Calculated properties

Zr3Rh4Ge4 (Immm), wavelength: 633, thickness: 10 / r2SCAN / least plasma energy over polarisations: 2.38 eV / reflectance at 633 nm: 53 % / plasmonic quality −ε1/ε2 at 633 nm: 0.00 / lightness L*: 78 / redness a*: -1 / yellowness b*: 3